First-principles data

Calculations on Mg on the Al site paired with H in an interstitial position in theta-alumina (space group No. 12) (charge 0, C1 symmetry, local vibrational mode: the highest of 2, mainly a stretch of O-H) with DFT (r2SCAN) (remark: rough, as the stretch pulls hard on its neighbours) yield a vibrational frequency in the harmonic approximation of 3297 cm^-1, a harmonic wavenumber with deuterium substituted for the hydrogen atom of the defect of 2400 cm^-1 and a ¹⁸O-labelled mode wavenumber in the harmonic approximation (label replacing one ¹⁶O at 0.99 Å from the H of the defect) of 3286 cm^-1.